{"compound": "bare W(110)", "system": "ordered monolayer of the phosphonic acid C6H2F5O3P (R-PO(OH)2 → RPO3H* + ½ H2, R = pentafluorophenyl), 3.54 molecules per nm², 2 per cell", "method": "rev-vdW-DF2", "remark": "this kind of calculation missed its lab check; such tilts were far too large", "mean tilt of the tails from the surface normal [degrees]": 7}
{"compound": "pristine (010) surface of β-Ga2O3", "system": "ordered monolayer of the carboxylic acid C5H10O2 (R-COOH → RCOO* + H*, R = butyl, H* on a surface anion), grafting density 2.91 molecules/nm², 2 per simulation cell", "method": "rev-vdW-DF2", "remark": "this kind of calculation missed its lab check; such tilts were far too large", "mean tilt of the tails from the surface normal [degrees]": 84}
{"compound": "clean RuAl(110) surface", "system": "ordered monolayer of the phosphonic acid C6H7O3P (R-PO(OH)2 → RPO3* + H2, R = phenyl), grafting density 3.99 molecules/nm², 2 per simulation cell", "method": "rev-vdW-DF2", "remark": "this kind of calculation missed its lab check; r2SCAN+rVV10's magnetism here may be an artefact; such tilts were far too large", "mean tilt of the tails from the surface normal [degrees]": 11}
{"compound": "(111) face of bare silver", "system": "ordered monolayer of the amine C12H27N (R-NH2 → RNH2*, R = dodecyl), grafting density 5.56 molecules/nm², 2 per simulation cell", "method": "rev-vdW-DF2", "remark": "this kind of calculation missed its lab check; such tilts were far too large; not every molecule is bonded to the surface", "mean tilt of the tails from the surface normal [degrees]": 19.5}
{"compound": "hydroxylated monoclinic HfO2(001) surface carrying 7.6 bridging OH per nm²", "system": "ordered monolayer of the aminosilane C22H49NSi (O-H* + R-SiMe2(NMe2) → O-SiMe2R* + HNMe2, R = octadecyl), grafting density 2.53 molecules/nm², 2 per simulation cell", "method": "rev-vdW-DF2", "remark": "this kind of calculation missed its lab check; such tilts were far too large", "mean tilt of the tails from the surface normal [degrees]": 60.5}
{"compound": "bare WC(0001), ending in W", "system": "ordered monolayer of the amine C12H27N (R-NH2 → RNH2*, R = dodecyl), grafting density 3.9 molecules/nm², 2 per simulation cell", "method": "rev-vdW-DF2", "remark": "this kind of calculation missed its lab check; such tilts were far too large", "mean tilt of the tails from the surface normal [degrees]": 47}
{"compound": "bare tetragonal SrTiO3(001), TiO2-ended", "system": "ordered monolayer of the carboxylic acid C7H6O2 (R-COOH → RCOO* + H*, R = phenyl, H* on a surface anion), grafting density 2.2 molecules/nm², 2 per simulation cell", "method": "rev-vdW-DF2", "remark": "this kind of calculation missed its lab check; such tilts were far too large", "mean tilt of the tails from the surface normal [degrees]": 25}
{"compound": "clean wurtzite ZnO(10-10)", "system": "ordered monolayer of the thiol C11H24OS (R-SH → RS* + H*, R = 11-hydroxyundecyl, H* on a surface anion), grafting density 3.98 molecules/nm², 2 per simulation cell", "method": "rev-vdW-DF2", "remark": "this kind of calculation missed its lab check; such tilts were far too large", "mean tilt of the tails from the surface normal [degrees]": 47}
{"compound": "(110) face of bare tantalum", "system": "ordered monolayer of the carboxylic acid C7H6O2 (R-COOH → RCOO* + ½ H2, R = phenyl), grafting density 4.35 molecules/nm², 2 per simulation cell", "method": "rev-vdW-DF2", "remark": "this kind of calculation missed its lab check; such tilts were far too large; a carboxylate has bent over, and binds through its carbon too", "mean tilt of the tails from the surface normal [degrees]": 20}
{"compound": "(111) face of bare iridium", "system": "ordered monolayer of the phosphonic acid C11H25O4P (R-PO(OH)2 → RPO3H* + ½ H2, R = 11-hydroxyundecyl), grafting density 4.49 molecules/nm², 2 per simulation cell", "method": "rev-vdW-DF2", "remark": "this kind of calculation missed its lab check; such tilts were far too large", "mean tilt of the tails from the surface normal [degrees]": 36}
{"compound": "bare Au(111)", "system": "ordered monolayer of the carboxylic acid C12H24O3 (R-COOH → RCOO* + ½ H2, R = 11-hydroxyundecyl), 5.49 molecules per nm², 2 per cell", "method": "rev-vdW-DF2", "remark": "this kind of calculation missed its lab check; such tilts were far too large; without the herringbone reconstruction", "mean tilt of the tails from the surface normal [degrees]": 29.5}
{"compound": "bare hex-La2O3(0001)", "system": "ordered monolayer of the phosphonic acid C18H39O3P (R-PO(OH)2 → RPO3H* + H*, R = octadecyl, H* on a surface anion), grafting density 4.99 molecules/nm², 2 per simulation cell", "method": "rev-vdW-DF2", "remark": "this kind of calculation missed its lab check; such tilts were far too large; protons moved, so the layer isn't quite the equation's product; includes a rearrangement of the surface", "mean tilt of the tails from the surface normal [degrees]": 39.5}